When an Mn atom dissolved interstitially in amorphous HfSiO4 (charge state 0, ground-state site in each structural model, averaged over models) is calculated with r2SCAN meta-GGA (remark: this method missed its lab check; a learned potential made the glass), the distance from Mn to its nearest atom is 2.11 Å. We ran r2SCAN meta-GGA on interstitial Mn at the 90° Shockley partial in Si [Fd-3m] (Burgers vector 1/6⟨112⟩, line along ⟨110⟩, glide plane (111), core structure: glide set, with the single-period reconstruction, one defect per 15.4 Å of line) and found that its distance from Mn to its nearest atom (in the bulk, charge +1) is 2.42 Å, its Löwdin charge of Mn (in the bulk, charge +1) is 0.80 e and its Hirshfeld moment of Mn (in the bulk, charge +1) is 3.27 μB.